First-principles data

We ran r2SCAN on neutral V_Ca in TaCa₂Na₃O₆ in Fddd (vs. pure elements, 24 atoms/cell) and found that its formation energy is 9.41 eV. We ran HSE06 on neutral Pdᵢ in Pd₂LuSi₂ in I4/mmm (25 atoms per supercell) and found that its density of states within about 0.4 eV of the Fermi level is 0.353 states/eV per atom. When Te substituting for S (next to 1 Ta and 2 V) in Ta2WVS8 in Pmm2 (1 in 16) is calculated with rVV10, the density of states within about 0.4 eV of the Fermi level is 0.443 states/eV per atom, the spin polarisation near the Fermi level is -8.39 %, the net spin moment of the cell is 3.437 μB and the largest spin moment on one atom is 1.047 μB. When a (100)-oriented slab of MoZrHf (about 8 Å thick, with scandium in place of the outermost zirconium) is calculated with HSE06, the work function is 3.09 eV. We ran r2SCAN on Sc substituting for In in InTe in Fm-3m (1 in 16) and found that its density of states within about 0.4 eV of the Fermi level is 0.422 states/eV per atom. We ran HSE12 on SnAu₂Sr₃ in P4/mmm and found that its density of states within about 0.2 eV of the Fermi level is 0.443 states/eV per atom. When neutral Cl_Ge in MnGeCl₄ in C2/m (36 atoms per supercell) is calculated with r2SCAN, the calculated widest gap near the Fermi level is 1.272 eV and the calculated gap between filled and empty levels is 0.000 eV. When the (010) surface of YScMn2CSi2 in Cm (9.2 Å film) is calculated with r2SCAN (remark: doubtful: two programs disagree under PBEsol), the largest spin moment on one atom is 2.869 μB.